Computed values

| crystal | space group | case | functional | result |
|---|---|---|---|---|
| D024 TiPt3 | P63/mmc | +1.5% biaxial strain in the (10-10) plane | r²SCAN | mean density of states in a window of roughly ±0.4 eV centred on E_F 0.516 states/eV per atom; energy relative to the unstrained structure 9.185 meV atom⁻¹; average in-plane stress (tensile positive) 6.358 GPa |
| Ge4 Ir7 Ni1 | C2/m, No. 12 | - | optB88-vdW | mean density of states in a window of roughly ±0.4 eV centred on E_F 0.592 states/eV per atom |